r2SCAN + Landauer transport run on O interstitial at the asymmetric 22° (10 -9 -1 7)/(5 -11 6 7) grain boundary in hcp Ru, site ranked 40 of 136 from the most stable by a learned potential, 0.84 solute atoms per nm² (remark: this method missed its lab check on pure metals' clean boundaries) finished: additional specific resistance due to the solute = 0.026 fΩ m², Sharvin-corrected specific resistance = 0.688 fΩ m², mean electron reflection probability for incidence from the (10 -9 -1 7) grain = 51.7 %, mean electron reflection probability for incidence from the (5 -11 6 7) grain = 52.8 %, Landauer conductance per unit cross-sectional area = 0.7590 ×10¹⁵ S/m²
r2SCAN+rVV10 run on single-layer SnTe with the SnS-type structure, at +4% strain along the zigzag axis with the other axis held, relaxed from a polar start (remark: not checked against measurements; another form is lower than the polar one) finished: σ_AC (2D stress along armchair, positive for tension) = 0.59 N/m, in-plane 2D stress along zigzag (negative if compressive) = 1.53 N/m
LAK on r2SCAN geometries run on amorphous InZnO_x (In/Zn = 1/3), O atom (bonded to 2 In and 2 Zn; 2.72 Å from the defect) at interstitial H (charge -1; as H on metal; nearest metals Zn at 1.7 Å, Zn at 1.7 Å, In at 2.6 Å, Zn at 2.8 Å and Zn at 3.0 Å) (remark: such values missed their lab check; a learned potential made the glass; usually not the lowest form at this charge; includes a lasting rearrangement of the glass) finished: ¹⁷O C_Q = 2.98 MHz
BEEF-vdW on rev-vdW-DF2 geometries run on Si(111) with every atop Si site capped by one H atom, ordered monolayer of the alkyne C8H6 (Si-H* + R-C≡CH → Si-CH=CHR*, R = phenyl) (remark: not checked against measurements; a small difference, which magnifies errors) finished: energy change per molecule added on taking the packing density from 3.13 to 3.91 per nm² (negative if energy is released) = -2.6 eV, energy change per molecule added on taking the packing density from 3.91 to 5.21 per nm² (negative if energy is released) = -0.7 eV
ωB97M-V/SMD//B3LYP-D4 with no outer waters run on aqueous conversion of [Zr(NO2)(OH)3(H2O)2] (distorted octahedral, singlet, ligand bound by 1 O) to [Zr(NO2)(OH)3(H2O)] (octahedral, singlet, ligand bound by 2 O), balanced by liquid water; ligand, in any protonation state: nitrite (remark: not checked against measurements) finished: standard Gibbs energy change at 25 °C = -2.1 kJ/mol
r2SCAN+rVV10 run on SrTiO3 (perovskite, 8 f.u.) with Sr-for-Ti substitution (×1) and O vacancy (×1), lowest arrangement found, stress-free, space group P1, pseudocubic axes a ≤ b ≤ c (remark: not checked against measurements; the cell is polar, so this may be a frozen ferroelectric's response; omits the quantum motion that keeps real SrTiO3 non-polar; includes local shifts around the defects) finished: ionic contribution to the polarization based on formal charges = 28.1 μC cm⁻²
one-shot HSE06 on r2SCAN+rVV10 orbitals and geometries run on free-standing (011) slab of polar orthorhombic (Pca21) HfO2 with 4 cation layers, polar axis c, with 3 H2O taken up on each face and 1 × (H⁺ taken off on the positive face and H⁺ added on the negative face) per 37 Å² cell (remark: not checked against measurements) finished: surface energy γ (mean of both faces, relative to the crystal and free H2O at 0 K) = -0.08 J/m², energy with respect to the bulk monoclinic (P21/c) phase and isolated H2O at 0 K = 23.5 meV per cation, bulk energy difference ΔE, parent phase minus monoclinic (P21/c) phase = 71.9 meV per cation, reaction energy per cell of the bare film taking up H2O (negative when exothermic) = -8.354 eV
ωB97M-V//ωB97X-D3(BJ) run on gas-phase ion-pair formation e⁻ + MoMe6 → MoMe5⁺ (rearranged) + CH3⁻ + e⁻ (remark: not checked against measurements) finished: thermochemical threshold at 0 K = 7.29 eV
scalar-relativistic Hartree-Fock run on pair of neutral He and Mg atoms in vacuum, lowest electronic state found, spin-unrestricted (remark: unlike r2SCAN's) finished: net number of unpaired spins at a separation of 0.5 Å = 2
HSE06 (relaxed in HSE06) run on Cl_i in a melt-quenched a-InGaZnO4 model, dT/dt = -270 K/ps during the quench, at a site where it rests at charge -1 as a chloride ion, with Cl bonded to In at 2.58 Å, In at 2.71 Å, Fermi level at the conduction band minimum, against ½Cl2 (remark: a learned potential made the glass; not checked against measurements; one site in one model) finished: energy of formation for charge state -1 = -1.59 eV
RPBE//rev-vdW-DF2 run on SiClI3 adsorbed on Si-terminated PtSi(011) (axes b < a < c) (remark: the same calculation in rev-vdW-DF2 missed its lab check; a pose with a barely broken bond is lower; some starts fell apart, so it may be short-lived) finished: ΔE_ads (negative for stable adsorption) = 0.32 eV, formation energy referenced to gas-phase HCl, SiH4, HI and H2 = -2.08 eV
a collision-limit estimate on r2SCAN-D4//PBE0-D3(BJ) run on gas-phase reaction TaF4(NMe2) → TaF4 + NMe2 (remark: not checked against measurements) finished: log10(k∞,max/s⁻¹) at 200 °C = -18.0, log10(k∞,max/s⁻¹) at 300 °C = -11.5, log10(k∞,max/s⁻¹) at 400 °C = -6.9
optB88-vdW//rev-vdW-DF2 run on adsorbed layer of I atoms on Si-terminated NbSi2(10-12), 1.53 nm² cell (remark: not checked against measurements) finished: E_f per adsorbate at 0.7 nm⁻² (average, referenced to I2(g)) = -1.67 eV, E_f per adsorbate at 2.6 nm⁻² (average, referenced to I2(g)) = -1.69 eV, E_f per adsorbate at 3.9 nm⁻² (average, referenced to I2(g)) = -1.64 eV, E_f per adsorbate at 5.2 nm⁻² (average, referenced to I2(g)) = -1.63 eV
optB86b-vdW on r2SCAN geometries run on Ti2CN [I41/amd], Ru migration by the vacancy mechanism, an ordered alloy, on Ti's site, paired with a vacancy of Ti (remark: the same calculation in r2SCAN missed its lab check; diffusion in real samples may be far faster) finished: diffusion activation energy at the equilibrium vacancy concentration, bulk Ti reference = 9.66 eV
LAK on r2SCAN geometries run on amorphous In-Ga-Zn oxide (In:Ga:Zn = 1:1:2), In atom (neighbours O at 2.14, 2.22, 2.27, 2.37 and 2.45 Å; H at 1.81 Å; nearest metal Zn at 3.09 Å; 1.81 Å from the defect) at an O vacancy holding one H (charge -1; as H on metal; the missing O was bonded to 2 In and 2 Zn; nearest metals Zn at 1.6 Å, In at 1.9 Å, Zn at 2.3 Å, In at 2.8 Å and Zn at 3.5 Å) (remark: such values missed their lab check, which had only other elements; a learned potential made the glass; metals trap two of the electrons, and in HSE06 such forms are almost never as stable as charge +1) finished: ¹¹⁵In quadrupole coupling C_Q (eQV_zz/h) = -321 MHz, asymmetry parameter of the nuclear quadrupole interaction = 0.83
RPBE//rev-vdW-DF2 run on SiH2CH3* → SiHCH3* + H* on the Si-terminated (10-11) surface of hexagonal MoSi2 finished: activation energy (E_a) relative to the adsorbed reactant state = 0.28 eV
DD-PBE0 on HSE06 geometries run on 4H-carborundum [P6_3mc], Ti in an interstitial position, 4H polytype, charge 0, spin 1, about Cs symmetry, nucleus: C with 4 Si at 1.83 to 1.98 Å and 1 Ti at 2.13 Å, 2.13 Å from the atom with the most spin (remark: the ground state is unsure) finished: ¹³C isotropic hyperfine parameter a_iso = -3.83 MHz, axial component b of the carbon-13 hyperfine tensor (A∥ = a + 2b) = -1.91 MHz, net spin within the atom's Voronoi cell = 0.123 electrons
r2SCAN run on β-trisilicon tetranitride, P atom occupying a Si lattice site, charge -1, P relaxed off the site, like an interstitial beside a vacancy finished: P off-site displacement Δr = 1.39 Å
ωB97X-D3(BJ) run on transition state for the gas-phase ligand-exchange reaction RhH(CO)4 + SiH2Cl2 → RhCl(CO)4 + SiH3Cl, singlet path finished: abs(ν_imag) = 91 cm-1, r(Rh–Si) for the extra bond linking the two reactants = 3.10 Å, Rh-Si MBO (additional reactant–reactant bond) = 0.12, sum of Hirshfeld charges on the atoms of the first reactant = 0.57 e
rev-vdW-DF2 run on CH2CHC(O)CHCCHC adsorbed on the Rh (111) facet finished: shortest C-Rh distance (adsorbate C, surface Rh) = 1.94 Å, shortest O-Rh distance (adsorbate O, surface Rh) = 2.04 Å, longest C–C bond in the adsorbed species = 1.47 Å, intra-adsorbate C–O bond length = 1.31 Å
LAK on r2SCAN geometries run on amorphous In-Ga-Zn oxide (In:Ga:Zn = 5:1:6), O atom (neighbours In at 2.02 Å (which has 5 O), In at 2.19 Å (6 O), In at 2.20 Å (7 O); 2.93 Å from the defect) at an O vacancy (charge +2; the missing O was bonded to 1 In and 3 Zn; nearest metals Zn at 1.8 Å, Zn at 2.4 Å, Zn at 2.5 Å, Zn at 2.9 Å and In at 3.2 Å) (remark: such values missed their lab check; a learned potential made the glass) finished: ¹⁷O C_Q = 5.29 MHz, asymmetry parameter of the nuclear quadrupole interaction = 0.53
B3LYP-D4/C-PCM with no outer waters run on [Pb(C2H6O7P2)(H2O)3] species in an aqueous medium, roughly square pyramidal, singlet, ligand bound by 2 phosphoryl O, protonated at alcohol O and phosphoryl O ×2; ligand, in any protonation state: 1-hydroxyethane-1,1-diphosphonate finished: harmonic wavenumber of the highest-frequency mode = 3809 cm-1
transition-state theory with Eckart tunneling on ωB97M-V//ωB97X-D3(BJ) run on gas-phase reaction MoO2Br2 + cyclo[OSiH2OSiH2OSiH2OSiH2] → MoO2(OSiH2OSiH2OSiH2OSiH2Br)Br, second reactant: a molecular model of a siloxane ring of four Si; surface modeled: silica (remark: not checked against measurements) finished: log10 rate constant (cm3 molecule-1 s-1, 100 °C, high-P limit) = -29.3, log10 rate constant (cm3 molecule-1 s-1, 200 °C, high-P limit) = -26.6, log10 rate constant (cm3 molecule-1 s-1, 300 °C, high-P limit) = -24.7, log10 rate constant (cm3 molecule-1 s-1, 400 °C, high-P limit) = -23.4
optB88-vdW//r2SCAN+rVV10 run on amorphous SiO2 with 4.1 OH per nm², reaction O-H* + HfCp(NMe2)3 → O-Hf(C5H5)(NMe2)2* + HNMe2 (HfCp(NMe2)3 = (cyclopentadienyl)tris(dimethylamido)hafnium) at a full inhibitor layer of butylphosphonic acid (bound by BuPO3H2 + OH* → PC4H10O3* + H2O; 3.4 per nm²), less one molecule per cell,, 1.45 nm² cell (remark: not checked against measurements; a spectator ligand has slipped on or left its metal; one patch of a glass that a learned potential made; the slab has a lower form) finished: ΔE_TS (vs. separated reactants) = -0.37 eV, activation energy E_a referenced to the adsorbed state = 1.04 eV, shift of the transition-state energy by the inhibitor, inhibited less uninhibited surface, each at its best site = 1.54 eV, reaction energy to the adsorbed products, relative to the separated reactants = -0.64 eV, reaction energy from the separated reactants to the separated products = -0.65 eV